Simulation summary

At the HSE level, Rh substituting for Cu in stannite Cu2ZnGeS4 (space group I-42m) (1 in 8) (remark: doubtful: a hybrid seldom loses a moment, so this one has probably kept a false state from its start) shows a calculated widest gap near the Fermi level of 0.453 eV, a calculated gap between filled and empty levels of 0.000 eV, a net spin moment of the cell of 0.000 μB and a largest spin moment on one atom of 0.000 μB. In experiments on undoped Cu2ZnGeS4 (stannite, I-42m), the band gap is 2.25 eV (300 K, direct).